Formula  System  Functional  Remark  Transition-state energy, ETS, with the bare neutral dangling bond and HCl in the gas phase as the energy zero [eV]
Si DB with Si_2O backbonding near the HfO₂/Si(001) interface  0.4 Å into the Si from interface 1, the upper (001) face of Si against HfO2, total charge 0, reaction: Si• + HCl → Si-Cl + H  LC-ωPBE  one path at one site in one model; the released atom ends up bonded, not free; an end point may not be fully relaxed; more than one step, with one saddle converged; r2SCAN's zero-point terms may not suit the hybrids; not checked against measurements  1.52